Crystal; Symmetry; Case; Functional; Remark; Result; experiment
ordered Ga0.5Al0.5Bi; I-42d; (110) facet, 9.0 Å film; LDA; -; electron affinity 3.8 eV; -
baddeleyite-type TiO2; P21/c; -; PBEsol; -; "theoretical widest gap near the Fermi level 2.243 eV; theoretical gap between filled and empty levels 2.243 eV"; TiO2 (phase not stated): band gap = 3.2 eV
Sc7Hf2; P-31m; -; SCAN+rVV10; doubtful: it includes the strain energy of another functional's geometry; formation energy 0.1 eV per atom; -
TaWS3Te; P1; neutral Te-on-Ta antisite (Te_Ta) (6-fold site), 24-atom cell; r2SCAN+rVV10; -; density of states within about 0.4 eV of the Fermi level 0.360 states/eV per atom; -
Pt3Ni2Al; Cmmm; (010) facet, 17.4 Å film; PBEsol; -; surface energy 2.2 J/m²; -
Sc2Ni3SnGe; Pm; -; BEEF-vdW; -; "density of states within about 0.4 eV of the Fermi level 0.671 states/eV per atom; energy of mixing from Sc2Ni3Sn2 and Sc2Ni3Ge2 in the R3m structure 11.66 meV/atom"; -
Heusler NbCo2Ga; -; (110) facet, 8.3 Å film; PBEsol+DMFT; -; "largest lasting moment of a d shell in the paramagnet 0.350 μB; largest instantaneous moment of a d shell 1.738 μB; mass enhancement of the quasiparticles 1.487"; -
WMoPtAl9; P312; -; PBEsol; -; density of states within about 0.4 eV of the Fermi level 0.470 states/eV per atom; -
MgNi2AuN; P4/mmm; Co-on-Mg substitution (Co_Mg), 1 in 6; PBEsol; -; "density of states within about 0.4 eV of the Fermi level 0.756 states/eV per atom; spin polarisation near the Fermi level -10.82 %; net spin moment of the cell 0.918 μB; largest spin moment on one atom 0.779 μB"; -
Pt2PdIn4; R-3m; -; r2SCAN; -; theoretical band gap 0.0 eV; -
ordered Ba0.2Ca0.8Te; C2/m; -; HSE06; -; theoretical band gap 2.3 eV; -
TiMoGe4; Pmn21; -; rVV10; doubtful: it includes the strain energy of another functional's geometry; energy of mixing from TiGe2 and MoGe2 in the Pnma structure 41.16 meV/atom; -
SrSnS2; P21/m; (100) surface, 4.2 Å film; r2SCAN+D3(BJ)-ATM; -; surface energy 0.5 J/m²; -
Hf2S; P63/mmc; -; rSCAN; -; density of states within about 0.4 eV of the Fermi level 0.433 states/eV per atom; -
FeRh2Pt; I-4m2; -; vdW-DF2; -; net magnetic moment 0.8 μB per atom; -
Ta4CoAl; P4/mcc; -; r2SCAN; -; formation energy -0.2 eV per atom; -
Tl3NbO4; Imm2; Hg-on-Tl substitution (Hg_Tl) (3-fold site), 1 in 12; HISS; doubtful; theoretical widest gap near the Fermi level 1.687 eV; -
NdP; Fm-3m; (001) facet, 11.5 Å film; r2SCAN; doubtful: the cell isn't fully relaxed; largest spin moment on one atom 3.052 μB; -
Cu3AgNb4O12; P1; -; SG4; doubtful; hole mass (harmonic mean over directions) 2.572 m_e; -
AsSeCl; C2/m; nanosheet, 2 layers; PBEsol+D3; -; mean electron effective mass 0.24 electron masses; -
HfPt2S2Se4; C2/m; nanosheet, 1 layer; HISS+SOC; -; mean electron effective mass 0.60 electron masses; -
In6AlSb7; Imm2; neutral missing In atom (v_In) (site 2 of 3), 28-atom cell; HSE06; doubtful: a missing or small moment may come from starting with too little spin, or none; "net spin moment of the cell 0.000 μB; largest spin moment on one atom 0.000 μB"; -
Ti3IrCo2; P-3m1; -; r2SCAN; -; lowest optical phonon at the zone centre (negative if imaginary) 85.91 cm⁻¹; -
Cs2InBr3Cl2; Cm; -; PBEsol; -; formation energy -1.6 eV per atom; -
YInO3; Pnma; (100) facet, 11.6 Å film; HISS; -; theoretical smallest direct gap 4.177 eV; -
BaSr2Ga2Si2; Immm; -; PBEsol; -; formation energy -0.5 eV per atom; -
chalcopyrite ZnSnAs2; I-42d; Mo substituting for Zn, 1 in 8; HSE06; doubtful: it includes the strain energy of another functional's geometry; substitution energy 2.6 eV; -
RuIrO4; I41md; (100) facet, 9.5 Å film; LDA; -; theoretical band gap 0.0 eV; -
RuIrNi2Al4; R-3m; neutral Al-on-Ir antisite (Al_Ir), 32-atom cell, from the pure elements; MACE-MPA-0 (machine-learned potential); -; formation energy 2.4 eV; -
HfNbCoSi2; C2/m; Ga-on-Si substitution (Ga_Si) (next to 3 Co, 4 Hf, 1 Nb and 1 Si), 1 in 12; r2SCAN; -; "lattice constant a 9.607 Å; lattice constant b 3.842 Å; lattice constant c 9.192 Å; mean distance from the doped site to its 9 nearest neighbours 2.593 Å; change in volume per atom 0.717 %"; -
Pd3Ni; I4/mmm; -; PBEsol; -; "lattice constant a 3.790 Å; lattice constant c 7.607 Å"; -
Mg2ZnV2O8; C2/m; -; HISS; -; bulk modulus 132 GPa; -